First-principles data

| Crystal | Case | Functional | Remark | Harmonic ΔG_ads at 200 °C, 10 Pa [eV] | Harmonic ΔG_ads at 300 °C, 10 Pa [eV] | Harmonic ΔG_ads at 400 °C, 10 Pa [eV] |
|---|---|---|---|---|---|---|
| PF3 adsorbed on the Rh (100) facet | - | optB88-vdW//rev-vdW-DF2 | the same calculation in rev-vdW-DF2 missed its lab check on binding energies | -0.59 | -0.34 | -0.10 |
| Al(Me-amd)Cl2 adsorbed on Al/Ru-terminated RuAl(110) | Me-amd: N,N'-dimethylacetamidinate | r2SCAN+rVV10//rev-vdW-DF2 | the same calculation in rev-vdW-DF2 missed its lab check on binding energies; the slab's lower magnetic state isn't used | -0.93 | -0.61 | -0.29 |